ilmenite-type MgSiO$_3$, (11$\bar{2}$0) surface plane, 9.4 Å thick layer
functional: SevenNet-l3i5 (machine-learned potential)
γ$_{surf}$: 1.3 J/m^2

NiSe (P4/nmm), sheet, 4L
functional: optB86b-vdW
density of states within about 0.2 eV of the Fermi energy: 1.157 states/eV per atom